Relaxed structures from a DFT study of these cases:
- the reaction Al(acnac)2* + F* + Hacnac(g) → Al(acnac)3* + HF(g) (acnac = 4-iminopent-2-en-2-olate) at the added Al atom (originally bonded to 5 F) on α-AlF3(01-12) with one added AlF3 unit
- the reaction Al(acnac)3* → Al(acnac)3(g) (acnac = 4-iminopent-2-en-2-olate) at the added Al atom (originally bonded to 5 F) on α-AlF3(01-12) with one added AlF3 unit
- the reaction Al* + 3 F* → AlF3(g) at the added Al atom (originally bonded to 5 F) on α-AlF3(01-12) with one added AlF3 unit
- the reaction Al* + 3 F* + 3 Hacnac(g) → Al(acnac)3(g) + 3 HF(g) (acnac = 4-iminopent-2-en-2-olate) at the added Al atom (originally bonded to 5 F) on α-AlF3(01-12) with one added AlF3 unit
- the etch reaction AlF3(s) + 3 Hacnac(g) → Al(acnac)3(g) + 3 HF(g) (acnac = 4-iminopent-2-en-2-olate) of bulk AlF3 (R-3c)
- the added Al atom (originally bonded to 5 F) carrying 2 acnac (the surface has 2 F fewer; acnac = 4-iminopent-2-en-2-olate) on α-AlF3(01-12) with one added AlF3 unit
- the added Al atom (originally bonded to 5 F) carrying 3 acnac (the surface has 3 F fewer; acnac = 4-iminopent-2-en-2-olate) on α-AlF3(01-12) with one added AlF3 unit

They can include metastable forms and reference structures, such as a clean host or a free molecule. Learned potentials proposed many of the starting structures, and made any amorphous part.

A slab (Al49C15F144H24N3O3), relaxed in r2SCAN+rVV10 with the first 56 atoms held:
238
Lattice="13.872 0 0 0.5614 13.8607 0 0 0 32.5" pbc="T T F"
F 6.68 0.451 6
F 13.616 0.451 6.001
F 3.353 3.916 6
F 10.285 3.914 6.001
F 6.958 7.379 6.001
F 13.898 7.383 6
F 3.633 10.847 6
F 10.57 10.849 6.001
F 1.965 0.369 7.363
F 8.901 0.369 7.363
F 3.991 1.794 7.396
F 10.927 1.794 7.397
F 5.574 3.834 7.363
F 12.509 3.834 7.362
F 0.663 5.26 7.395
F 7.6 5.259 7.396
F 2.246 7.3 7.363
F 9.181 7.299 7.362
F 4.272 8.725 7.396
F 11.207 8.725 7.395
F 5.854 10.765 7.363
F 12.791 10.765 7.363
F 0.944 12.19 7.396
F 7.88 12.19 7.396
Al 0.153 0.141 7.579
Al 7.089 0.141 7.579
Al 3.762 3.606 7.579
Al 10.697 3.606 7.58
Al 0.434 7.072 7.579
Al 7.37 7.071 7.579
Al 4.042 10.536 7.579
Al 10.978 10.537 7.579
Al 3.605 0.18 7.966
Al 10.541 0.18 7.967
Al 0.277 3.646 7.966
Al 7.214 3.645 7.967
Al 3.886 7.111 7.966
Al 10.822 7.111 7.965
Al 0.559 10.576 7.966
Al 7.494 10.576 7.966
F 6.93 1.913 8.076
F 13.866 1.913 8.076
F 2.002 3.298 8.083
F 8.938 3.297 8.086
F 3.603 5.378 8.076
F 10.539 5.378 8.075
F 5.611 6.763 8.085
F 12.546 6.763 8.082
F 7.211 8.843 8.075
F 14.147 8.843 8.077
F 2.283 10.227 8.084
F 9.219 10.228 8.083
F 3.883 12.308 8.076
F 10.819 12.308 8.077
F 5.891 13.693 8.084
F 12.827 13.693 8.084
F 4.148 3.334 9.41
F 11.074 3.34 9.424
F 0.813 6.8 9.416
F 7.757 6.804 9.424
F 11.339 10.267 9.414
F 8.037 13.73 9.414
F 4.385 10.283 9.471
F 1.065 13.757 9.464
F 3.282 0.598 9.606
F 10.235 0.621 9.61
F 13.828 4.049 9.618
F 6.901 4.074 9.616
F 3.575 7.542 9.613
F 10.508 7.54 9.613
F 7.212 10.996 9.621
F 14.161 11.001 9.618
F 5.459 0.597 10.841
F 4.283 5.478 10.845
F 12.391 0.61 10.94
F 7.599 2.019 10.878
F 2.123 4.058 10.853
F 9.062 4.067 10.882
F 11.212 5.485 10.871
F 5.753 7.526 10.872
F 12.676 7.53 10.879
F 0.96 8.937 10.882
F 7.922 8.943 10.895
F 9.357 11.009 10.924
F 4.563 12.394 10.897
F 11.485 12.416 10.867
F 0.655 2.006 10.953
F 2.416 10.979 11.043
Al 7.2 0.274 11.123
Al 3.875 3.739 11.118
Al 10.815 3.747 11.137
Al 0.563 7.201 11.13
Al 7.499 7.208 11.138
Al 11.099 10.672 11.129
Al 0.271 0.264 11.233
Al 4.185 10.663 11.242
Al 3.74 0.268 11.322
Al 10.672 0.288 11.333
Al 4.035 7.202 11.338
Al 10.962 7.213 11.342
Al 0.414 3.74 11.354
Al 7.348 3.746 11.35
Al 0.681 10.665 11.359
Al 7.643 10.672 11.369
F 12.796 10.318 11.54
F 3.491 2.041 11.579
F 10.416 2.053 11.616
F 5.596 3.427 11.612
F 12.525 3.434 11.624
F 7.107 5.51 11.623
F 14.036 5.508 11.601
F 2.279 6.87 11.605
F 9.213 6.876 11.616
F 3.788 8.946 11.647
F 10.698 8.974 11.618
F 5.92 10.307 11.602
F 7.382 12.438 11.62
F 14.287 12.415 11.625
F 2.563 13.792 11.608
F 9.479 13.82 11.592
F 3.565 4.239 12.837
F 6.903 0.742 12.862
F 10.505 4.232 12.875
F 7.2 7.675 12.883
F 14.126 7.654 12.87
F 10.898 11.143 12.896
F 4.182 0.002 13.009
F 11.017 0.002 13.049
F 13.886 0.638 12.992
F 4.45 6.894 13.048
F 4.043 11.082 12.991
F 0.808 3.508 13.069
F 7.738 3.468 13.077
F 11.346 6.924 13.064
F 0.831 10.352 13.1
F 8.038 10.418 13.103
F 4.316 2.155 14.182
F 2.131 0.675 14.339
F 11.516 9.068 14.345
F 9.043 0.674 14.413
F 11.197 2.164 14.394
F 0.985 5.587 14.424
F 7.906 5.602 14.422
F 2.423 7.557 14.39
F 4.631 9.004 14.445
F 1.166 12.444 14.443
Al 7.299 0.417 14.506
Al 3.991 3.854 14.467
Al 10.928 3.903 14.514
F 5.741 4.102 14.455
F 12.663 4.146 14.459
Al 0.685 7.309 14.502
Al 7.605 7.34 14.525
F 9.353 7.571 14.458
F 6.062 11.063 14.529
F 8.196 12.546 14.484
Al 11.205 10.798 14.554
Al 0.421 0.362 14.761
Al 3.871 0.442 14.782
Al 10.802 0.412 14.838
F 2.584 10.319 14.777
Al 4.309 10.778 14.79
Al 0.576 3.84 14.909
Al 7.5 3.859 14.916
Al 4.193 7.297 14.862
Al 11.13 7.332 14.887
Al 0.904 10.732 14.927
F 12.933 10.993 14.872
F 12.537 0.053 15.035
Al 7.781 10.79 14.956
F 5.681 0.082 15.059
F 0.179 2.108 15.075
F 7.181 2.056 15.147
F 2.386 3.501 15.076
F 9.304 3.557 15.101
F 3.851 5.496 15.074
F 5.996 6.972 15.113
F 12.917 6.974 15.063
F 9.595 10.439 15.117
F 11.005 12.466 15.109
F 4.072 12.56 15.053
F 10.778 5.545 15.152
F 0.522 8.918 15.185
F 7.475 8.975 15.169
F 3.723 1.099 16.317
F 0.699 0.076 16.495
F 10.562 0.801 16.462
F 0.349 4.285 16.507
F 7.245 4.257 16.517
F 3.876 7.569 16.486
F 10.922 7.813 16.477
O 4.259 10.619 16.587
F 7.617 11.172 16.58
N 0.936 10.995 16.82
H 13.883 11.338 17.076
H 12.744 13.858 17.474
C 3.927 9.886 17.584
H 3.47 12.375 17.644
H 5.855 9.002 17.688
C 1.357 10.198 17.82
H 5.618 12.609 17.844
C 2.631 9.678 18.08
H 5.595 0.392 18.243
H 10.62 12.846 18.189
N 3.132 13.167 18.177
N 13.258 13.488 18.271
Al 1.3 13.642 18.346
H 13.612 8.945 18.372
C 5.077 9.34 18.369
C 5.516 13.428 18.556
C 3.536 0.034 18.68
C 14.162 9.791 18.8
H 10.162 0.564 18.919
O 0.994 1.451 18.89
H 1.658 3.977 18.933
H 2.638 9.023 18.94
H 4.783 8.537 19.039
H 5.503 10.161 18.956
H 13.443 10.596 18.956
C 10.959 13.372 19.083
C 3.314 1.281 19.323
C 2.114 1.956 19.32
C 12.436 13.203 19.272
H 5.874 13.087 19.532
H 4.186 1.807 19.685
C 2.009 3.374 19.775
H 0.693 9.485 19.763
O 1.284 12.678 19.925
H 10.406 13.009 19.946
H 2.958 3.763 20.137
C 12.888 12.734 20.519
H 1.253 3.455 20.559
C 14.222 12.485 20.786
H 12.155 12.529 21.285
H 1.345 11.01 21.943
C 0.796 11.941 22.105
H 1.499 12.643 22.558
H 13.839 11.765 22.785

A slab (Al49C15F144H24N3O3), relaxed in r2SCAN+rVV10 with the first 56 atoms held:
238
Lattice="13.872 0 0 0.5614 13.8607 0 0 0 32.5" pbc="T T F"
F 6.68 0.451 6
F 13.616 0.451 6.001
F 3.353 3.916 6
F 10.285 3.914 6.001
F 6.958 7.379 6.001
F 13.898 7.383 6
F 3.633 10.847 6
F 10.57 10.849 6.001
F 1.965 0.369 7.363
F 8.901 0.369 7.363
F 3.991 1.794 7.396
F 10.927 1.794 7.397
F 5.574 3.834 7.363
F 12.509 3.834 7.362
F 0.663 5.26 7.395
F 7.6 5.259 7.396
F 2.246 7.3 7.363
F 9.181 7.299 7.362
F 4.272 8.725 7.396
F 11.207 8.725 7.395
F 5.854 10.765 7.363
F 12.791 10.765 7.363
F 0.944 12.19 7.396
F 7.88 12.19 7.396
Al 0.153 0.141 7.579
Al 7.089 0.141 7.579
Al 3.762 3.606 7.579
Al 10.697 3.606 7.58
Al 0.434 7.072 7.579
Al 7.37 7.071 7.579
Al 4.042 10.536 7.579
Al 10.978 10.537 7.579
Al 3.605 0.18 7.966
Al 10.541 0.18 7.967
Al 0.277 3.646 7.966
Al 7.214 3.645 7.967
Al 3.886 7.111 7.966
Al 10.822 7.111 7.965
Al 0.559 10.576 7.966
Al 7.494 10.576 7.966
F 6.93 1.913 8.076
F 13.866 1.913 8.076
F 2.002 3.298 8.083
F 8.938 3.297 8.086
F 3.603 5.378 8.076
F 10.539 5.378 8.075
F 5.611 6.763 8.085
F 12.546 6.763 8.082
F 7.211 8.843 8.075
F 14.147 8.843 8.077
F 2.283 10.227 8.084
F 9.219 10.228 8.083
F 3.883 12.308 8.076
F 10.819 12.308 8.077
F 5.891 13.693 8.084
F 12.827 13.693 8.084
F 4.148 3.334 9.41
F 11.074 3.34 9.424
F 0.814 6.8 9.416
F 7.756 6.804 9.424
F 11.339 10.267 9.414
F 8.037 13.73 9.415
F 4.385 10.284 9.471
F 1.066 13.757 9.464
F 3.281 0.598 9.606
F 10.234 0.622 9.609
F 13.828 4.049 9.618
F 6.902 4.074 9.616
F 3.576 7.542 9.613
F 10.507 7.54 9.613
F 7.212 10.994 9.622
F 14.161 11.001 9.618
F 5.459 0.597 10.84
F 4.283 5.478 10.845
F 12.391 0.61 10.937
F 7.6 2.019 10.879
F 2.123 4.058 10.855
F 9.062 4.068 10.882
F 11.212 5.485 10.87
F 5.753 7.526 10.872
F 12.676 7.531 10.877
F 0.96 8.938 10.882
F 7.923 8.943 10.897
F 9.357 11.009 10.925
F 4.563 12.394 10.898
F 11.485 12.415 10.864
F 0.656 2.007 10.954
F 2.416 10.979 11.044
Al 7.2 0.274 11.123
Al 3.876 3.739 11.119
Al 10.815 3.747 11.137
Al 0.563 7.202 11.13
Al 7.499 7.208 11.139
Al 11.099 10.672 11.129
Al 0.271 0.265 11.233
Al 4.185 10.663 11.243
Al 3.74 0.268 11.322
Al 10.672 0.288 11.33
Al 4.035 7.202 11.338
Al 10.962 7.213 11.341
Al 0.414 3.74 11.355
Al 7.348 3.746 11.352
Al 0.682 10.665 11.359
Al 7.643 10.672 11.37
F 12.796 10.319 11.54
F 3.492 2.041 11.579
F 10.416 2.053 11.616
F 5.596 3.427 11.613
F 12.525 3.435 11.625
F 7.107 5.51 11.624
F 14.036 5.509 11.601
F 2.279 6.87 11.605
F 9.213 6.876 11.616
F 3.788 8.946 11.647
F 10.699 8.974 11.618
F 5.921 10.306 11.603
F 7.381 12.438 11.621
F 14.287 12.415 11.625
F 2.563 13.793 11.608
F 9.479 13.82 11.591
F 3.567 4.239 12.837
F 6.901 0.741 12.861
F 10.504 4.234 12.875
F 7.199 7.673 12.884
F 14.125 7.654 12.87
F 10.898 11.145 12.895
F 4.182 0.002 13.008
F 13.886 0.638 12.992
F 4.451 6.895 13.047
F 4.044 11.081 12.993
F 11.582 13.858 13.044
F 0.808 3.511 13.07
F 7.741 3.469 13.08
F 11.348 6.924 13.062
F 0.831 10.353 13.101
F 8.037 10.419 13.104
F 4.316 2.155 14.182
F 2.13 0.675 14.338
F 11.516 9.069 14.344
F 9.043 0.674 14.401
F 11.198 2.165 14.378
F 0.984 5.588 14.428
F 7.908 5.601 14.428
F 2.422 7.558 14.385
F 4.631 9.005 14.445
F 1.165 12.444 14.445
Al 7.299 0.418 14.504
Al 3.993 3.855 14.468
Al 10.927 3.903 14.514
F 5.743 4.1 14.461
F 12.662 4.147 14.465
Al 0.684 7.31 14.502
Al 7.605 7.34 14.526
F 9.352 7.573 14.453
F 6.063 11.063 14.534
F 8.197 12.547 14.486
Al 11.205 10.799 14.553
Al 0.42 0.362 14.76
Al 3.871 0.442 14.782
Al 10.802 0.415 14.83
F 2.584 10.32 14.779
Al 4.309 10.779 14.792
Al 0.576 3.84 14.911
Al 7.503 3.857 14.92
Al 4.191 7.299 14.861
Al 11.129 7.333 14.885
Al 0.904 10.732 14.928
F 12.933 10.994 14.874
F 12.536 0.055 15.034
Al 7.782 10.791 14.959
F 5.681 0.084 15.059
F 0.179 2.109 15.074
F 7.184 2.055 15.149
F 2.387 3.501 15.076
F 9.309 3.551 15.111
F 3.852 5.496 15.073
F 10.775 5.546 15.148
F 5.995 6.973 15.114
F 12.916 6.975 15.062
F 9.597 10.44 15.117
F 11.006 12.469 15.109
F 4.072 12.561 15.052
F 0.523 8.918 15.186
F 7.476 8.975 15.172
F 3.722 1.097 16.317
F 10.557 0.818 16.449
F 0.698 0.079 16.494
F 0.351 4.283 16.51
F 7.249 4.257 16.521
F 3.869 7.57 16.484
F 10.918 7.813 16.475
O 4.26 10.622 16.588
F 7.624 11.174 16.584
N 0.932 10.996 16.822
H 13.88 11.342 17.077
H 12.182 0.015 17.457
C 3.928 9.892 17.588
H 5.825 8.947 17.673
H 3.453 12.383 17.654
C 1.36 10.219 17.833
H 5.602 12.608 17.851
C 2.635 9.697 18.093
H 5.585 0.392 18.241
H 10.614 12.819 18.186
N 3.119 13.177 18.186
N 13.25 13.514 18.263
Al 1.29 13.667 18.349
H 13.638 8.962 18.442
C 5.079 9.336 18.364
C 5.505 13.431 18.56
C 3.527 0.043 18.684
H 10.144 0.577 18.819
C 14.174 9.835 18.833
O 0.994 1.478 18.879
H 1.659 3.998 18.924
H 5.551 10.161 18.906
H 2.642 9.054 18.963
H 13.442 10.633 18.96
H 4.779 8.565 19.067
C 10.943 13.399 19.05
C 3.311 1.294 19.32
C 2.116 1.977 19.312
C 12.419 13.239 19.259
H 5.863 13.094 19.537
H 4.185 1.817 19.683
C 2.017 3.396 19.764
H 0.715 9.575 19.805
O 1.263 12.724 19.941
H 10.382 13.081 19.925
H 2.97 3.786 20.117
C 12.861 12.784 20.515
H 1.268 3.48 20.554
C 14.193 12.541 20.796
H 12.122 12.587 21.277
H 1.317 11.09 21.983
C 0.757 12.017 22.126
H 1.447 12.731 22.58
H 13.793 11.841 22.799

A slab (Al49C15F144H24N3O3), relaxed in r2SCAN+rVV10 with the first 56 atoms held:
238
Lattice="13.872 0 0 0.5614 13.8607 0 0 0 32.5" pbc="T T F"
F 6.68 0.451 6
F 13.616 0.451 6.001
F 3.353 3.916 6
F 10.285 3.914 6.001
F 6.958 7.379 6.001
F 13.898 7.383 6
F 3.633 10.847 6
F 10.57 10.849 6.001
F 1.965 0.369 7.363
F 8.901 0.369 7.363
F 3.991 1.794 7.396
F 10.927 1.794 7.397
F 5.574 3.834 7.363
F 12.509 3.834 7.362
F 0.663 5.26 7.395
F 7.6 5.259 7.396
F 2.246 7.3 7.363
F 9.181 7.299 7.362
F 4.272 8.725 7.396
F 11.207 8.725 7.395
F 5.854 10.765 7.363
F 12.791 10.765 7.363
F 0.944 12.19 7.396
F 7.88 12.19 7.396
Al 0.153 0.141 7.579
Al 7.089 0.141 7.579
Al 3.762 3.606 7.579
Al 10.697 3.606 7.58
Al 0.434 7.072 7.579
Al 7.37 7.071 7.579
Al 4.042 10.536 7.579
Al 10.978 10.537 7.579
Al 3.605 0.18 7.966
Al 10.541 0.18 7.967
Al 0.277 3.646 7.966
Al 7.214 3.645 7.967
Al 3.886 7.111 7.966
Al 10.822 7.111 7.965
Al 0.559 10.576 7.966
Al 7.494 10.576 7.966
F 6.93 1.913 8.076
F 13.866 1.913 8.076
F 2.002 3.298 8.083
F 8.938 3.297 8.086
F 3.603 5.378 8.076
F 10.539 5.378 8.075
F 5.611 6.763 8.085
F 12.546 6.763 8.082
F 7.211 8.843 8.075
F 14.147 8.843 8.077
F 2.283 10.227 8.084
F 9.219 10.228 8.083
F 3.883 12.308 8.076
F 10.819 12.308 8.077
F 5.891 13.693 8.084
F 12.827 13.693 8.084
F 11.071 3.338 9.414
F 0.815 6.803 9.411
F 7.751 6.803 9.421
F 4.433 10.258 9.409
F 11.356 10.268 9.423
F 8.034 13.728 9.417
F 4.122 3.356 9.457
F 1.062 13.758 9.48
F 3.305 0.6 9.616
F 10.261 0.606 9.622
F 6.894 4.073 9.612
F 13.846 4.066 9.611
F 3.567 7.523 9.614
F 10.494 7.543 9.61
F 7.184 11.001 9.615
F 14.11 11.008 9.612
F 9.053 4.068 10.85
F 12.662 7.536 10.85
F 0.949 8.952 10.849
F 5.471 0.595 10.874
F 0.664 2.01 10.93
F 7.615 2.012 10.875
F 2.135 4.069 10.932
F 4.267 5.473 10.93
F 11.196 5.488 10.87
F 5.736 7.524 10.865
F 7.884 8.945 10.881
F 2.416 10.99 10.857
F 9.35 10.991 10.889
F 4.587 12.401 10.859
F 11.499 12.412 10.886
F 12.407 0.604 11.005
Al 7.214 0.275 11.128
Al 10.802 3.745 11.125
Al 0.544 7.214 11.119
Al 7.484 7.203 11.132
Al 4.167 10.671 11.113
Al 11.108 10.674 11.137
Al 3.881 3.73 11.216
Al 0.295 0.277 11.267
Al 0.405 3.747 11.338
Al 7.348 3.742 11.342
Al 4.017 7.205 11.342
Al 10.956 7.214 11.34
Al 0.703 10.677 11.336
Al 7.634 10.674 11.345
Al 3.757 0.269 11.351
Al 10.682 0.284 11.364
F 3.499 2.019 11.631
F 10.408 2.05 11.613
F 5.616 3.399 11.609
F 12.511 3.435 11.585
F 7.105 5.508 11.618
F 14.019 5.523 11.586
F 2.258 6.903 11.615
F 9.201 6.894 11.615
F 3.777 8.975 11.595
F 10.711 8.976 11.618
F 5.883 10.345 11.613
F 12.821 10.343 11.613
F 7.387 12.435 11.619
F 14.325 12.417 11.648
F 2.59 13.773 11.617
F 9.484 13.809 11.595
F 14.082 7.721 12.838
F 3.859 11.141 12.843
F 6.921 0.738 12.876
F 10.452 4.217 12.852
F 7.176 7.676 12.873
F 10.809 11.136 12.879
F 0.117 0.672 13.03
F 0.763 3.484 13.03
F 3.663 4.128 12.977
F 4.432 6.954 13.05
F 10.981 0.007 13.088
F 7.747 3.472 13.065
F 11.345 6.935 13.064
F 1.101 10.371 13.057
F 8.014 10.394 13.074
F 4.742 13.842 13.065
F 12.613 4.16 14.272
F 0.939 5.65 14.264
F 4.602 9.072 14.321
F 5.755 4.124 14.446
F 7.879 5.613 14.445
F 2.395 7.619 14.377
F 9.337 7.571 14.422
F 11.502 9.069 14.411
F 1.269 12.489 14.444
F 8.184 12.526 14.406
Al 7.322 0.408 14.516
F 9.051 0.643 14.51
F 2.2 0.703 14.489
F 4.29 2.078 14.467
F 11.184 2.157 14.457
Al 10.9 3.891 14.486
Al 7.591 7.347 14.512
Al 0.652 7.357 14.465
Al 4.28 10.789 14.47
Al 11.22 10.807 14.52
F 6.023 11.041 14.479
F 12.964 11.029 14.478
Al 3.995 3.85 14.733
Al 0.498 3.915 14.812
Al 0.453 0.426 14.857
Al 3.908 0.373 14.909
Al 10.834 0.392 14.926
Al 7.479 3.854 14.894
Al 4.159 7.346 14.855
Al 11.109 7.32 14.899
Al 0.877 10.78 14.87
Al 7.806 10.782 14.899
F 12.567 0.053 14.994
F 2.252 3.594 14.99
F 4.103 12.443 15.05
F 5.714 0.027 15.111
F 7.155 2.051 15.131
F 0.15 2.176 15.107
F 9.279 3.554 15.077
F 10.773 5.527 15.137
F 3.811 5.607 15.084
F 5.969 7.031 15.109
F 12.906 7.022 15.08
F 0.524 8.986 15.114
F 7.471 8.99 15.144
F 2.682 10.427 15.086
F 9.591 10.452 15.083
F 11.052 12.433 15.154
F 13.984 4.52 16.33
F 3.892 7.866 16.426
F 10.595 0.755 16.544
F 4.215 3.535 16.48
F 7.304 4.232 16.525
F 10.822 7.737 16.491
F 0.66 11.076 16.52
F 7.567 11.196 16.504
N 0.688 0.015 16.724
N 3.701 0.643 16.795
H 1.216 12.856 16.756
H 5.669 12.231 16.946
H 3.182 1.49 17.035
H 4.066 11.68 17.49
O 2.022 2.962 17.714
C 4.914 12.336 17.72
C 0.132 0.455 17.838
C 4.419 13.746 17.856
Al 3.59 3.92 18.127
H 6.128 4.35 18.105
H 1.728 7.921 18.064
C 13.908 1.78 18.328
C 0.884 2.876 18.332
N 5.278 4.793 18.444
O 2.742 5.471 18.362
H 6.966 7.479 18.51
H 14.19 12.284 18.481
H 12.799 13.368 18.493
H 0.403 4.922 18.621
H 7.614 5.825 18.617
H 5.35 11.991 18.654
C 13.871 13.299 18.71
C 5.49 5.992 18.918
C 3.128 6.589 18.918
H 13.102 1.879 19.045
C 6.887 6.522 19.031
C 2.051 7.611 19.062
C 3.534 0.272 19.19
O 4.016 2.6 19.242
C 0.47 4.017 19.221
C 4.422 6.845 19.29
H 1.184 7.181 19.568
H 2.394 8.491 19.602
H 13.386 3.819 19.699
H 4.659 7.817 19.699
C 3.578 1.511 19.788
H 14.009 13.512 19.769
H 3.924 13.305 19.867
H 1.223 4.197 19.993
H 7.132 6.715 20.078
C 3.201 1.648 21.232
H 2.354 2.336 21.307
H 2.925 0.7 21.687
H 4.027 2.099 21.785

A slab (Al49C15F144H24N3O3), relaxed in r2SCAN+rVV10 with the first 56 atoms held:
238
Lattice="13.872 0 0 0.5614 13.8607 0 0 0 32.5" pbc="T T F"
F 6.68 0.451 6
F 13.616 0.451 6.001
F 3.353 3.916 6
F 10.285 3.914 6.001
F 6.958 7.379 6.001
F 13.898 7.383 6
F 3.633 10.847 6
F 10.57 10.849 6.001
F 1.965 0.369 7.363
F 8.901 0.369 7.363
F 3.991 1.794 7.396
F 10.927 1.794 7.397
F 5.574 3.834 7.363
F 12.509 3.834 7.362
F 0.663 5.26 7.395
F 7.6 5.259 7.396
F 2.246 7.3 7.363
F 9.181 7.299 7.362
F 4.272 8.725 7.396
F 11.207 8.725 7.395
F 5.854 10.765 7.363
F 12.791 10.765 7.363
F 0.944 12.19 7.396
F 7.88 12.19 7.396
Al 0.153 0.141 7.579
Al 7.089 0.141 7.579
Al 3.762 3.606 7.579
Al 10.697 3.606 7.58
Al 0.434 7.072 7.579
Al 7.37 7.071 7.579
Al 4.042 10.536 7.579
Al 10.978 10.537 7.579
Al 3.605 0.18 7.966
Al 10.541 0.18 7.967
Al 0.277 3.646 7.966
Al 7.214 3.645 7.967
Al 3.886 7.111 7.966
Al 10.822 7.111 7.965
Al 0.559 10.576 7.966
Al 7.494 10.576 7.966
F 6.93 1.913 8.076
F 13.866 1.913 8.076
F 2.002 3.298 8.083
F 8.938 3.297 8.086
F 3.603 5.378 8.076
F 10.539 5.378 8.075
F 5.611 6.763 8.085
F 12.546 6.763 8.082
F 7.211 8.843 8.075
F 14.147 8.843 8.077
F 2.283 10.227 8.084
F 9.219 10.228 8.083
F 3.883 12.308 8.076
F 10.819 12.308 8.077
F 5.891 13.693 8.084
F 12.827 13.693 8.084
F 11.077 3.341 9.418
F 0.809 6.806 9.415
F 7.756 6.796 9.415
F 11.36 10.268 9.414
F 8.045 13.724 9.41
F 4.124 3.356 9.453
F 4.396 10.294 9.475
F 1.073 13.757 9.458
F 3.286 0.58 9.611
F 10.243 0.615 9.617
F 6.899 4.076 9.611
F 13.84 4.068 9.611
F 3.559 7.513 9.614
F 10.495 7.542 9.61
F 7.173 11.006 9.61
F 14.138 11.004 9.617
F 5.467 0.586 10.84
F 5.734 7.515 10.846
F 9.344 10.996 10.847
F 12.399 0.616 10.941
F 0.661 2.02 10.932
F 7.621 2.014 10.863
F 2.133 4.071 10.928
F 9.062 4.07 10.861
F 4.266 5.464 10.946
F 11.201 5.493 10.877
F 12.66 7.542 10.863
F 0.944 8.95 10.871
F 7.891 8.942 10.866
F 11.493 12.421 10.874
F 2.419 11.006 10.966
F 4.573 12.391 10.95
Al 7.212 0.275 11.113
Al 10.81 3.749 11.128
Al 0.545 7.217 11.125
Al 7.479 7.205 11.122
Al 11.096 10.681 11.121
Al 0.281 0.275 11.215
Al 3.883 3.723 11.213
Al 3.748 0.264 11.327
Al 7.352 3.742 11.339
Al 0.408 3.758 11.334
Al 4.015 7.205 11.338
Al 10.95 7.222 11.341
Al 4.165 10.664 11.261
Al 7.632 10.673 11.33
Al 10.684 0.29 11.352
Al 0.698 10.679 11.356
F 3.492 2.011 11.595
F 10.417 2.055 11.618
F 5.622 3.39 11.606
F 12.518 3.439 11.603
F 7.106 5.506 11.617
F 14.012 5.526 11.587
F 2.254 6.889 11.617
F 9.198 6.893 11.613
F 3.764 8.953 11.617
F 10.7 8.983 11.612
F 5.905 10.324 11.628
F 12.804 10.349 11.595
F 7.396 12.439 11.615
F 14.299 12.429 11.629
F 2.568 13.794 11.618
F 9.488 13.82 11.605
F 6.9 0.758 12.849
F 10.482 4.227 12.863
F 7.162 7.678 12.859
F 14.076 7.675 12.861
F 10.758 11.153 12.85
F 4.193 0.035 13.032
F 0.038 0.684 12.967
F 0.762 3.555 13.045
F 3.649 4.047 12.977
F 4.438 6.97 13.036
F 8.059 10.401 13.048
F 3.933 11.038 13.034
F 11.044 0.017 13.075
F 7.762 3.47 13.064
F 11.331 6.953 13.07
F 1.062 10.363 13.066
F 12.923 11.073 14.308
F 9.062 0.669 14.404
F 2.188 0.75 14.397
F 11.206 2.177 14.435
F 5.763 4.13 14.421
F 12.625 4.203 14.409
F 7.889 5.617 14.432
F 9.313 7.593 14.412
F 2.356 7.651 14.404
F 4.533 9.019 14.434
F 11.487 9.09 14.426
F 6.061 11.065 14.419
F 1.241 12.528 14.381
F 8.189 12.558 14.433
Al 7.331 0.433 14.478
F 4.337 2.094 14.513
Al 10.897 3.908 14.502
F 0.918 5.656 14.482
Al 7.566 7.348 14.497
Al 0.621 7.393 14.506
Al 11.202 10.833 14.485
Al 0.421 0.406 14.71
Al 3.89 0.392 14.802
Al 4.004 3.834 14.753
Al 0.516 3.886 14.837
Al 4.127 7.327 14.84
Al 7.791 10.794 14.846
Al 10.83 0.408 14.901
Al 7.484 3.871 14.888
F 3.725 5.585 14.896
Al 11.075 7.348 14.9
Al 0.809 10.826 14.864
Al 4.291 10.771 14.854
F 0.119 2.145 15.004
F 2.26 3.508 15.027
F 5.695 0.078 15.051
F 12.577 0.076 15.084
F 7.181 2.058 15.133
F 9.282 3.556 15.094
F 10.737 5.549 15.133
F 5.956 6.999 15.105
F 12.867 7.031 15.103
F 0.449 9.015 15.133
F 7.443 8.991 15.122
F 2.549 10.482 15.137
F 9.58 10.475 15.062
F 11.046 12.46 15.134
F 4.09 12.551 15.053
F 0.899 0.287 16.436
F 14.218 11.203 16.434
F 10.498 0.813 16.493
F 0.245 4.205 16.483
F 7.271 4.248 16.517
F 3.844 7.48 16.502
F 10.78 7.744 16.497
F 7.596 11.138 16.49
H 5.853 10.235 16.642
O 3.675 0.758 16.679
N 4.247 3.917 16.702
N 4.853 10.419 16.667
H 3.986 4.876 16.933
H 6.053 12.712 17.044
C 4.842 0.86 17.422
H 0.896 2.55 17.543
O 2.815 12.403 17.565
Al 2.168 0.316 17.73
C 4.89 3.397 17.694
C 5.378 2.039 17.792
C 4.372 9.948 17.792
C 5.994 13.428 17.859
N 1.47 2.035 18.21
H 6.266 8.996 18.208
C 3.09 10.208 18.341
C 2.415 11.405 18.288
H 6.989 13.573 18.277
H 6.253 1.948 18.425
H 0.774 4.512 18.486
C 5.263 9.072 18.63
H 14.304 12.094 18.576
H 5.351 12.97 18.615
H 4.824 8.074 18.655
H 6.313 4.419 18.846
H 4.73 5.214 18.833
C 5.233 4.249 18.877
H 2.739 9.496 19.076
C 1.227 11.642 19.17
C 1.699 2.746 19.295
O 2.888 0.165 19.404
C 1.1 4.11 19.441
H 0.855 10.721 19.614
H 5.326 9.441 19.654
H 4.993 3.742 19.812
H 1.811 4.787 19.916
H 1.507 12.333 19.971
H 0.232 4.047 20.104
C 3.029 1.002 20.38
C 2.481 2.263 20.369
H 4.845 0.258 21.182
H 2.625 2.906 21.225
C 3.836 0.496 21.53
H 3.964 13.424 21.897
H 3.895 1.216 22.343
